r2SCAN on r2SCAN+rVV10 geometries gives a surface Ga atom (bonded to 3 O, and to O of the adsorbate; level with the adsorbate-free surface's top heavy atom) beside the adsorbed product of the step H2O → OH* + H* (H2O dissociates at a bond to H) on bare β-Ga2O3(010) (coverage 0.73 per nm²) (remark: the surface is metastable, as it has a lower form; the product may have lower forms) a ground-state partial charge on Ga from Bader analysis of 1.88 e and a Bader charge on Ga in the core-hole state, including the charge of the hole of 2.27 e.

r2SCAN meta-GGA gives an extra Ga atom in amorphous W50Si20N30 (relaxed from the largest voids, mean over sites) (remark: a learned potential made the glass) a net atomic charge of Ga from Bader analysis, saddle point of the easiest hop of 0.29 e, a Bader volume of Ga at the transition state of the easiest hop of 13.3 Å3, a magnetic moment of Ga at the saddle point of the lowest-barrier hop of 0 μ_B and a d_min(Ga–X), X = any atom, at the lowest-energy-barrier saddle point of 2.18 Å.

r2SCAN (VASP) predicts that Ga on Au's site at the coherent twin boundary on (111) in Au (Fm-3m) has a Bader charge of Ga at the site nearest the fault plane of 0.7 e, a d_min(Ga–Au) at the site closest to the fault plane of 2.893 Å, a distance of the Ga atom from its nominal position when occupying the site nearest the fault plane of 0.00 Å, a net atomic charge of Ga from Bader analysis, far from the fault of 0.7 e, a shortest nearest-neighbour distance d(Ga–Au) at a site remote from the fault of 2.883 Å and an off-site shift Δr(Ga) at a site remote from the fault of 0.01 Å.

r2SCAN meta-GGA predicts that Ga on As's site next to Mg on Ga's site in zinc-blende GaAs (F-43m) (charge -1) has a Bader partial charge q on one gallium atom lying 1.5 Å from the defect center of -0.12 e, a 2-atom average of the Ga net atomic charge (Bader) at 2.9 Å from the defect center of 0.43 e, a Bader partial charge q on one gallium atom lying 3.0 Å from the defect center of 0.43 e, a 3-atom average of the As net atomic charge (Bader) at 3.3 Å from the defect center of -0.96 e, a 2-atom average of the Ga net atomic charge (Bader) at 4.3 Å from the defect center of 0.67 e and a 3-atom average of the As net atomic charge (Bader) at 4.9 Å from the defect center of -0.66 e.

r2SCAN on r2SCAN+rVV10 geometries gives a Ga atom (in C6H18ClGaSbSi2; bonded to Cl and Sb, and to 2 O of the surface) of the adsorbed product of the step O-GaCl2* + Sb(SiMe3)3 → O-GaCl(Sb(SiMe3)2)* + SiMe3Cl (earlier: GaCl3 monomer binds at O-H and loses Cl as HCl) on silanol-terminated SiO2 (α-cristobalite, (101) face) with 4.9 single ≡Si–OH sites per nm² (adsorption density 0.61 nm⁻²) (remark: the product may have lower forms; less sure, as electrons probably drifted into a level that the hole pulls down) a Bader charge on Ga in the core-hole state, including the charge of the hole of 1.45 e and a Bader electrons gained by the adsorbate upon core-hole creation (overestimates the charge transfer) of 0.20.